Computed values

B2GP-PLYP-D3(BJ)//ωB97X-D3(BJ) run on gas-phase dissociative ionization e⁻ + GaMe2(NMe2) → GaMe2⁺ + NMe2 + 2 e⁻ (remark: not checked against measurements) finished: thermochemical threshold energy at 0 K = 9.35 eV
ωB97M-V//r²SCAN+rVV10 run on amorphous SiO2 with 4.1 OH per nm², reaction O-H* + Ru(EtCp)(NC4H4) → O-Ru(EtCp)* + pyrrole (Ru(EtCp)(NC4H4) = (ethylcyclopentadienyl)(pyrrolyl)ruthenium) at a full inhibitor layer of acetic acid (bound by AcOH + OH* → C2H3O2* + H2O; 3.4 per nm²), 1.45 nm² cell (remark: not checked against measurements; one patch of a glass that a learned potential made; the slab has a lower form) finished: reaction energy (from the separated reactants to the adsorbed products) = 0.53 eV